{"compound": "tetragonal Co10B4CTe", "space_group": "#97", "method": "GGA-PBE", "density of states within about 0.4 eV of the Fermi energy [states/eV per atom]": 0.955, "spin polarisation of the electronic states near the Fermi level [%]": -22.55, "maximum atom-resolved spin moment [μB]": 0.435}
{"compound": "monoclinic Os3NiSb3As5", "space_group": "#6", "method": "r²SCAN", "remark": "doubtful: the average over energy may be far from the value at the Fermi level itself, and can even change the other way", "density of states within about 0.4 eV of the Fermi energy [states/eV per atom]": 0.256}
{"compound": "tetragonal Cd3Ga2O5Cl2", "space_group": "#139", "method": "PBE+D3(BJ)", "remark": "doubtful", "density of states within about 0.4 eV of the Fermi energy [states/eV per atom]": 0.049}
{"compound": "cubic chromium monocarbide", "space_group": "#225", "method": "LDA", "density of states within about 0.4 eV of the Fermi energy [states/eV per atom]": 1.006}
{"compound": "Nb2CN", "space_group": "R-3m", "method": "GGA-PBEsol", "density of states within about 0.4 eV of the Fermi energy [states/eV per atom]": 0.321}
{"compound": "Sr3Co2S5Cl2", "space_group": "I4/mmm", "method": "revTPSS", "remark": "doubtful", "density of states within about 0.4 eV of the Fermi energy [states/eV per atom]": 0.528}
{"compound": "tetragonal IrNi3Si8", "space_group": "#123", "method": "GGA-PBEsol", "density of states within about 0.4 eV of the Fermi energy [states/eV per atom]": 0.216}
{"compound": "trigonal ordered W0.5Mo0.5Al5", "space_group": "#149", "system": "at 16 GPa", "method": "LDA", "density of states within about 0.4 eV of the Fermi energy [states/eV per atom]": 0.164}
{"compound": "pyrite-type nickel disulphide", "method": "LDA", "density of states within about 0.4 eV of the Fermi energy [states/eV per atom]": 0.692}
{"compound": "WCoSi", "space_group": "Amm2", "system": "-0.8% uniaxial strain along [010]", "method": "GGA-PBEsol", "density of states within about 0.4 eV of the Fermi energy [states/eV per atom]": 0.598}
{"compound": "La4FeCo3Si4", "space_group": "I-42m", "method": "PW91", "density of states within about 0.4 eV of the Fermi energy [states/eV per atom]": 0.626, "spin polarisation of the electronic states near the Fermi level [%]": 6.13, "maximum atom-resolved spin moment [μB]": 0.304}
{"compound": "monoclinic Ti5HfCN5", "space_group": "#8", "system": "+1% uniaxial strain along [100], other dimensions held", "method": "GGA-PBE", "density of states within about 0.4 eV of the Fermi energy [states/eV per atom]": 0.369, "total energy per atom referenced to zero strain [meV/atom]": 1.509, "uniaxial tensile stress (negative in compression) [GPa]": 4.979}
{"compound": "orthorhombic ZrV3Si8", "space_group": "#21", "method": "LDA", "density of states within about 0.4 eV of the Fermi energy [states/eV per atom]": 0.425}
{"compound": "NbW2MoSe8", "space_group": "P-6m2", "system": "-3% biaxial strain in the (0001) plane", "method": "PW91", "remark": "doubtful", "density of states within about 0.4 eV of the Fermi energy [states/eV per atom]": 0.242}
{"compound": "trigonal ordered In2Se0.75S0.25", "space_group": "#156", "method": "PBE+D3(BJ)", "density of states within about 0.4 eV of the Fermi energy [states/eV per atom]": 0.324}
{"compound": "tetragonal Hf2TaSiO8", "space_group": "#115", "system": "at 1.5 GPa", "method": "GGA-PBEsol", "density of states within about 0.4 eV of the Fermi energy [states/eV per atom]": 0.209}